DFT results

Calculations on the vacancy–scandium complex (v_Al–Sc_Al) in wurtzite aluminum nitride (No. 186) (charge 0, spin 3/2, about Cs symmetry, nucleus: N with 3 Al at 1.88 to 1.91 Å, 3.5 Å from the atom with the most spin) with hybrid DFT (HSE06) yield a ¹⁴N Fermi contact hyperfine constant of 10.2 MHz, an axial part b of the ¹⁴N hyperfine interaction (A∥ = a_iso + 2b) of 11.0 MHz, a C_Q(¹⁴N) of 4.65 MHz, a η_Q of 0.08, a spin-up minus spin-down electron count in the atom's Voronoi cell of 0.725 electrons and a local s-channel spin population (PAW-sphere projection) of 0.020 electrons.

Calculations on interstitial gold in α-gallium nitride (charge +2, spin 1/2, about Cs symmetry, nucleus: N with 2 Ga at 1.89 Å and 1 Au at 1.90 Å, with the most spin) with hybrid DFT (HSE06) yield a ¹⁴N Fermi contact hyperfine constant of 28.5 MHz, an axial part b of the ¹⁴N hyperfine interaction (A∥ = a_iso + 2b) of 35.7 MHz, a C_Q(¹⁴N) of 3.71 MHz, a η_Q of 0.48, a spin-up minus spin-down electron count in the atom's Voronoi cell of 0.736 electrons and a local s-channel spin population (PAW-sphere projection) of 0.019 electrons.